Simulation summary

HSE06 ΔSCF on r2SCAN+rVV10 geometries gives a surface O atom (bonded to 3 Hf, and to B of the adsorbate; 1.1 Å below the adsorbate-free surface's top heavy atom) beside intact adsorbed BH3 on hydroxylated monoclinic HfO$_2$($\bar{1}$11) surface (2.3 terminal OH/nm², 2.3 bridging OH/nm²) (coverage = 0.76/nm2) (remark: its lab check passed, but had no case like this) an O 1s core ionization energy (relative to the vacuum level of the surface with no adsorbate, calibrated using one experimental peak) of 536.53 eV and an E$_B$(O 1s) − E$_B$(substrate O 1s) of 1.34 eV.